Computed values

wurtzite ZnO with Al on 4.17% of the cation sites and compensating vacancies on 2.08% of the cation sites (stress-free, one quasi-random Zn45Al2O48 cell) was studied in LDA (remark: not checked against measurements), where its ε$_⊥$(0) relative to c at fixed strain equals 9.24 and its c-axis static dielectric constant, strain-clamped equals 9.92.

calcium-doped wurtzite ZnS (25% of cation sites) (stress-free, one quasi-random Zn36Ca12S48 cell) was studied in LDA (remark: not checked against measurements), where its ε$_⊥$(0) relative to c at fixed strain equals 9.47, its c-axis static dielectric constant, strain-clamped equals 11.01, its ion-clamped dielectric constant perpendicular to c equals 5.76 and its ε$_∞$ parallel to c equals 5.89.

beryllium-doped wurtzite ZnO (8.33% of cation sites) ((0001) film at +3% biaxial strain, one quasi-random Zn44Be4O48 cell) was studied in r²SCAN+rVV10 (remark: not checked against measurements), where its ε$_⊥$(0) relative to c at fixed strain equals 9.34 and its c-axis static dielectric constant, strain-clamped equals 10.33.